Calculated properties

Within rev-vdW-DF2, RhCp(CO)2 adsorbed on Rh(211) precovered with 1.7 (Cp) per nm² (surface cell area 1.78 nm²) (remark: the layer rearranges into a higher form than its reference, and a lower one may exist; an adsorbate's ring lies on the surface, and has nearly left its metal; the search may have missed a lower arrangement of the layer) is found to have an adsorbate C–O bond length of 1.19 Å.